crystal & system & theory & remark & N 1s core ionization energy (relative to the vacuum level of the surface with no adsorbate, calibrated using one experimental peak) [eV] \\
\hline
aminated monoclinic HfO$_{2}$(001) (bridging NH$_{2}$: 3.8 nm⁻², bridging OH: 3.8 nm⁻²) & surface N atom (bonded to 2 H, and to O of the adsorbate; donating an H bond to O; 2.0 Å above the adsorbate-free surface's top heavy atom) beside reacted O3 (split into HO2 (with H from the slab, on Hf) and H2NO (with NH2 from the slab, with no bond to the surface)), coverage 0.95 per nm² & PBEsol ΔSCF on r2SCAN+rVV10 geometries & its lab check passed, but had no case like this; the surface is metastable, as it has a lower form; other products may be lower; less sure, as electrons probably drifted into a level that the hole pulls down & 406.67 \\